compound	space group	system	theory	result
Ru$_2$CuAl$_6$	C2/m	-	r²SCAN	shortest Al–neighbor distance in the first coordination shell 2.553 Å; longest Al–neighbour distance in the first coordination sphere 3.177 Å
CsPbI$_2$Br	Pmmm	started as P21/m	HSE03	theoretical energy band gap 2.6 eV